DFT results

interstitial H near the interface of monoclinic HfO2(001) on amorphous SiO2, 1.5 Å into the amorphous SiO2 from interface 1, bonded to 1 O at charge +1, bonded to 1 Si at charge -1
functional: HISS
remark: one site in one model; a metastable level in HSE06; the H stays a proton, with its electrons on the stack's own atoms; the same calculation in HSE06 missed its lab check
+1/0 transition energy with respect to the valence-band top of monoclinic HfO$_{2}$: 5.94 eV
0/-1 transition energy with respect to the valence-band top of monoclinic HfO$_{2}$: 3.51 eV